Calculated properties

1. 9-cation-layer rutile (P42/mnm) TiO2(001) slab in vacuum, bare: LDA on r2SCAN+rVV10 geometries (remark: not checked against measurements; these methods wrongly put other TiO2 phases below rutile) energy relative to the bulk rutile (P42/mnm) phase 508.6 meV per cation